Calculated properties

1. Li<sub>2</sub>S<sub>2</sub>O<sub>6</sub> (R-3): r²SCAN ΔE<sub>f</sub> -1.67 eV/atom
2. thortveitite (Sc<sub>2</sub>Si<sub>2</sub>O<sub>7</sub>) (C2/m): GGA-PBE ΔE<sub>f</sub> -3.15 eV/atom
3. A15 Nb3Si (Pm-3n): r²SCAN ΔE<sub>f</sub> -0.41 eV/atom
4. Cs<sub>3</sub>SnF<sub>5</sub> (I4cm): r²SCAN ΔE<sub>f</sub> -2.75 eV/atom
5. Y<sub>2</sub>NBr<sub>3</sub> (C2/m): r2SCAN+D3 ΔE<sub>f</sub> -2.13 eV/atom
6. BiMnO<sub>3</sub> (Pnma): r2SCAN+U+rVV10 ΔE<sub>f</sub> -1.70 eV/atom
7. WF3 (Pm-3m): HSE ΔE<sub>f</sub> -2.13 eV/atom
8. PrRuSi<sub>2</sub> (P2<sub>1</sub>/m): GGA-PBE ΔE<sub>f</sub> -0.81 eV/atom
9. ScRu<sub>2</sub>Al (Fm-3m): GGA-PBE ΔE<sub>f</sub> -0.54 eV/atom
10. AgInSe2 (R-3m): HSE ΔE<sub>f</sub> -0.44 eV/atom [measured: AgInSe2 (I-42d): formation enthalpy -241.8 kJ/mol]
11. Li2Be3GeN4 (R3m): r²SCAN ΔE<sub>f</sub> -0.78 eV/atom
12. RbAgSc2Se4 (Cmcm): r2SCAN+rVV10 ΔE<sub>f</sub> -1.49 eV/atom
13. ZnMoO<sub>4</sub> (I-4): r²SCAN ΔE<sub>f</sub> -1.94 eV/atom [measured: ZnMoO4 (P-1): formation enthalpy -1139.7 kJ/mol]
14. ZrPtSi (Pnma): r²SCAN ΔE<sub>f</sub> -1.24 eV/atom
15. LiCoAs (P4/nmm): GGA-PBE ΔE<sub>f</sub> -0.50 eV/atom
16. K2Mn3F12 (R-3m): r2SCAN+U ΔE<sub>f</sub> -2.83 eV/atom
17. Y<sub>2</sub>MnSi<sub>2</sub> (Ibam): r²SCAN ΔE<sub>f</sub> -0.62 eV/atom
18. BaAg<sub>2</sub>ZrSe<sub>4</sub> (I222): r²SCAN ΔE<sub>f</sub> -1.21 eV/atom
19. PbCdOCl2 (P21/m): r²SCAN ΔE<sub>f</sub> -1.39 eV/atom
20. KTlMnCl6 (R3): r2SCAN+U ΔE<sub>f</sub> -1.38 eV/atom
21. TiCo<sub>6</sub>Ge<sub>6</sub> (P6/mmm): r²SCAN ΔE<sub>f</sub> -0.14 eV/atom
22. BiOF (I4/m): HSE ΔE<sub>f</sub> -1.64 eV/atom
23. KTaB2O6 (Pmn21): r²SCAN ΔE<sub>f</sub> -2.77 eV/atom
24. LuMnNi<sub>4</sub> (P6<sub>3</sub>mc): r²SCAN ΔE<sub>f</sub> -0.34 eV/atom